Computed values

C6H10INO2 (P-1), at 4 GPa; r2SCAN+D3(BJ); longest N bond length in the first coordination shell: 1.023 angstrom; volume change: -16.97 %
SnSiC2 (Pmm2); rev-vdW-DF2; E_f: 0.7 eV per atom
Pt2Mo3Co3 (Pmm2); SOGGA; DOS within ~0.2 eV of EF: 0.990 states/eV per atom; near-EF spin polarization: 4.78 %; largest local spin magnetic moment μ_spin: 0.810 μB
Ta2Ge (I4/mmm); DFT (PBEsol); Debye temperature from elastic wave velocities: 336.4 K
Co2PtGe2 (P4/mbm); GAM; cell volume per atom: 13 A^3/atom
MgNa2GeS4 (I-42m); DFT (PBEsol); cell volume per atom: 20 A^3/atom
ZrNbIr10 (C2/m); hybrid DFT (HSE06); calculated band gap Eg: 0.0 eV
MoSiC2 (P-4m2), at 2.5 GPa; DFT (r2SCAN); lowest zone-centre optic mode frequency (negative when imaginary): 211.1 1/cm
Hf3SnPb2O9 (P4/mmm); PBE0; calculated band gap Eg: 3.8 eV
Cu6NiCo (P4/mmm); PET-OMat-S (machine-learned potential) (remark: without LO-TO splitting); highest optical phonon frequency at Γ: 257 1/cm
Rb3AsS4 (I-43m); DFT (LDA); E_f: -0.9 eV per atom
Ga3As2Sb (P-3m1); DFT (PBEsol); calculated band gap Eg: 0.0 eV
PtLuLiGe (F-43m), lattice fixed to that of LiLuNiGe; hybrid DFT (HSE06); calculated lowest direct band-gap energy E_dir: 1.859 eV
Cs3H2F (I4/mmm); PET-MAD-S 1.6 (machine-learned potential); Debye temperature from elastic wave velocities: 157.0 K
AuFeHfSi2 (I-4m2); hybrid DFT (HSE06); E_f: -0.1 eV per atom
BaFeRhO6 (P312); DFT (PBEsol) (remark: doubtful; without LO-TO splitting); highest optical phonon frequency at Γ: 658 1/cm